Computed values

Formula & Space group & System & Functional & Result \\
\hline
SrZn2P & I-4m2 & on the lattice of SrAu2P & SCAN+rVV10 & DOS near E$_{F}$ (about ±0.2 eV) 0.354 states/eV per atom; mean Fermi velocity ⟨v$_{F}$⟩ 5.739 10⁵ m/s \\
Pd3 Ti2 & #12 & - & rev-vdW-DF2 & DOS near E$_{F}$ (about ±0.2 eV) 1.064 states/eV per atom \\
Zr2SbP & P63/mmc & - & HSE06 & DOS near E$_{F}$ (about ±0.2 eV) 0.189 states/eV per atom \\
Ca1 Co1 La1 Rh1 & #38 & - & WC & DOS near E$_{F}$ (about ±0.2 eV) 0.828 states/eV per atom; mean Fermi velocity ⟨v$_{F}$⟩ 1.996 10⁵ m/s; degree of spin polarisation around E$_{F}$ -36.00 %; largest local magnetic moment (spin contribution) 0.671 μB \\